According to DFT-HSE06, Mg₆Ge₂Si in Immm has a calculated minimum vertical gap between the valence and conduction bands of 0.78 eV.
According to DFT-HSE06, ordered Hg₀.₂₅Zn₀.₇₅Te in I-42m has a calculated minimum vertical gap between the valence and conduction bands of 1.63 eV.